Computed values

Task: estimate the r2SCAN result for Lu-substituted wurtzite Al0.67Sc0.33N (2.08% cation-site substitution) (stress-free, one quasi-random Al31Sc16LuN48 cell, uniform polarization reversal through the layered hexagonal structure) (remark: the same calculation in r2SCAN+rVV10 missed its lab check; real films switch at far lower fields).
Answer: intrinsic coercive field from the path's steepest slope (forward) 13.2 MV/cm and intrinsic coercive field from the path's steepest slope (backward) 13.4 MV/cm

Q: What does PBEsol give for Sc-substituted wurtzite GaN (25% cation-site substitution) ((0001) film at +1% biaxial strain, one quasi-random Ga36Sc12N48 cell, uniform polarization reversal through the layered hexagonal structure) (remark: the same calculation in r2SCAN+rVV10 missed its lab check; real films switch at far lower fields)?
A: The intrinsic coercive field from the path's steepest slope (forward) is 24.9 MV/cm and the intrinsic coercive field from the path's steepest slope (backward) is 25.1 MV/cm.

Task: estimate the r²SCAN+rVV10 result for Pca2₁ HfO2 ((011) film at +1% biaxial strain, uniform polarization reversal with oxygen crossing the cation planes, through Pbcm) (remark: this method missed its lab check; real films switch at far lower fields).
Answer: intrinsic coercive field from the path's steepest slope (forward) 17.3 MV/cm and intrinsic coercive field from the path's steepest slope (backward) 17.3 MV/cm

Q: What does PBEsol give for wurtzite GaN with Mg on 4.17% of the cation sites and Hf on 4.17% of the cation sites (stress-free, one quasi-random Ga44Mg2Hf2N48 cell, uniform polarization reversal through the layered hexagonal structure) (remark: the same calculation in r2SCAN+rVV10 missed its lab check; real films switch at far lower fields)?
A: The intrinsic coercive field from the path's steepest slope (forward) is 34.8 MV/cm and the intrinsic coercive field from the path's steepest slope (backward) is 34.0 MV/cm.

Q: What does r2SCAN give for cerium-doped ZrO2 in the polar Pca2_1 phase, Ce on 6.25% of cation sites ((111) film at +2% biaxial strain, one quasi-random Zr30Ce2O64 cell, uniform polarization reversal through the tetragonal structure) (remark: the same calculation in r2SCAN+rVV10 missed its lab check; the tetragonal structure is distorted; real films switch at far lower fields)?
A: The intrinsic coercive field from the path's steepest slope (forward) is 6.4 MV/cm and the intrinsic coercive field from the path's steepest slope (backward) is 6.0 MV/cm.